Computed values

Q: What does LAK on r2SCAN geometries give for an O atom (of a hydroxyl; neighbours Ga at 1.90 Å (which has 4 O), In at 2.25 Å (6 O); H at 0.988 Å; 0.99 Å from the defect) at interstitial H (charge -1; as a hydroxyl; nearest metals Ga at 2.4 Å, In at 2.6 Å, Ga at 2.7 Å, Zn at 2.8 Å and In at 3.3 Å) in amorphous InGaZnO4 (remark: such values missed their lab check; a learned potential made the glass; it may ionize in a larger cell; metals trap two of the electrons, and in HSE06 such forms are almost never as stable as charge +1)?
A: The ¹⁷O NMR quadrupolar coupling parameter C_Q is 6.29 MHz and the EFG tensor asymmetry is 0.82.